Computed values

PBE+D3 run on Zn2AsBr [R3m], (11-20) surface, 4.1 Å film (remark: doubtful: it includes the strain energy of another functional's geometry) finished: surface energy = 0.32 J/m²
PET-OMat-S (machine-learned potential) run on HfCoNiSi2 [I-4m2], (100) surface, 5.5 Å film finished: surface energy = 2.23 J/m²
PBE run on MnSnGe(1 0 0) [P4/nmm, tetragonal], 8.6 Å thick layer (remark: not the ground state) finished: surface energy = 0.61 J/m²
PET-MAD-S 1.6 (machine-learned potential) run on Ta3CN2 [Amm2], (010) surface, 4.5 Å film finished: surface energy = 3.49 J/m²
LDA run on IrPtAu2(11-20) [P-6m2, hexagonal], 5.5 Å thick layer finished: surface energy = 1.85 J/m²
PBE run on CaCl2 [Fm-3m], (111) surface, 11.5 Å film (remark: doubtful: it includes the strain energy of another functional's geometry) finished: surface energy = 0.14 J/m²
PBE run on CoNiGeSi(0 1 0) [Pmc21, orthorhombic], 11.8 Å thick layer finished: surface energy = 1.88 J/m²
PBE run on MgYTl [P-62m], (10-10) surface, 13.1 Å film finished: surface energy = 1.12 J/m²
r2SCAN run on SiC3(11-20) [R3m, rhombohedral], 8.5 Å thick layer (remark: doubtful: it includes the strain energy of another functional's geometry) finished: surface energy = 2.29 J/m²
LDA run on ordered TiPtGe0.5Si0.5(11-20) [R3m, rhombohedral], 6.2 Å thick layer (remark: doubtful: it includes the strain energy of another functional's geometry) finished: surface energy = 2.46 J/m²
LDA run on monoclinic CoGe(1 0 0), 11.4 Å thick layer (remark: doubtful: it includes the strain energy of another functional's geometry) finished: surface energy = 2.14 J/m²
PBEsol run on NbSiC2 [P63mc], (11-20) surface, 6.4 Å film finished: surface energy = 1.65 J/m²
PBEsol run on fluorite-type LaH2(1 1 0) [Fm-3m, cubic], 5.9 Å thick layer finished: surface energy = 0.97 J/m²
LDA run on Ni3Sn3Bi(0 1 0) [Cm, monoclinic], 10.2 Å thick layer (remark: doubtful: it includes the strain energy of another functional's geometry) finished: surface energy = 1.18 J/m²
SevenNet-0 (machine-learned potential) run on ordered Cd0.5Hg0.5S(11-20) [R3m, rhombohedral], 6.3 Å thick layer finished: surface energy = 0.27 J/m²
MACE-MPA-0 (machine-learned potential) run on Ta2MoCo(1 1 0) [Fm-3m, cubic], 6.7 Å thick layer finished: surface energy = 2.47 J/m²